{"formula": "mercury", "sg": "I4/mmm", "xc": "PBEsol", "electronic DOS in a window of about ±0.4 eV centered on the Fermi energy [states/eV per atom]": 0.187}
{"formula": "alpha-PbO2-type GeO2", "sg": "Pbcn", "experiment": "GeO2 (rutile, P42/mnm): band gap = 4.68 eV", "xc": "LDA", "theoretical energy band gap [eV]": 1.86}
{"formula": "Hf1 La4 O12 Zr2", "sg": "R-3", "case": "-1% uniaxial strain along [11-20]", "xc": "PET-OMat-S (machine-learned potential)", "energy difference ΔE with respect to the unstrained lattice [meV atom⁻¹]": 0.903, "longitudinal stress in uniaxial tension (+) or compression (−) [GPa]": -2.084}
{"formula": "F5 Fe4 S3", "sg": "Cmcm", "xc": "HSE06", "remark": "not the ground state", "maximum spin magnetic moment on a single atom [μB]": 3.458}